Computed values

(010) Pb5STe4 surface [No. 12], d_slab = 6.7 Å by HSE06 => ⟨d_NN⟩ 2.949 Å, distance between the top and bottom atomic planes of the slab 4.661 Å, minimum nearest-neighbour distance 2.625 Å
SrTcO3 [C2/m], (100) surface, 18.2 Å film by PBEsol => electron affinity (EA) 3.25 eV